[hybrid DFT (HSE06)] BN [F-43m], C on N's site next to a vacancy of B, charge 0, spin 1, about C3v symmetry, nucleus: B with 3 N at 1.55 to 1.59 Å and 1 C at 1.56 Å, 3.04 Å from the atom with the most spin, mean of 3 alike (remark: in a test radical the isotropic part was over 25% off the all-electron value): boron-11 hyperfine tensor eigenvalue closest to zero = 0.84 MHz, ¹¹B principal hyperfine component A2 (intermediate in magnitude) = 1.18 MHz, ¹¹B principal hyperfine component Azz (largest in magnitude) = 2.65 MHz, core spin-polarisation contribution to the ¹¹B Fermi contact term = -0.33 MHz
[hybrid DFT (HSE06)] zinc-blende GaAs [F-43m], B on Ga's site next to Ga on As's site, charge -1, spin 1/2, about Cs symmetry, nucleus: B with 1 Ga at 2.12 Å and 3 As at 2.15 Å, part of the defect, 2.12 Å from the atom with the most spin (remark: in a test radical the isotropic part was over 25% off the all-electron value): boron-11 hyperfine tensor eigenvalue closest to zero = -9.30 MHz, ¹¹B principal hyperfine component A2 (intermediate in magnitude) = -9.50 MHz, ¹¹B principal hyperfine component Azz (largest in magnitude) = -10.0 MHz, core spin-polarisation contribution to the ¹¹B Fermi contact term = 0.57 MHz
[hybrid DFT (HSE06)] hafnon (hafnium silicate), B_{Si}–Va_{O} center, charge +2, spin 1/2, about Cs symmetry, nucleus: B with 3 O at 1.34 to 1.41 Å, part of the defect, 1.41 Å from the atom with the most spin (remark: in a test radical the isotropic part was over 25% off the all-electron value): boron-11 hyperfine tensor eigenvalue closest to zero = -17.9 MHz, ¹¹B principal hyperfine component A2 (intermediate in magnitude) = -29.3 MHz, ¹¹B principal hyperfine component Azz (largest in magnitude) = -34.0 MHz, core spin-polarisation contribution to the ¹¹B Fermi contact term = 2.23 MHz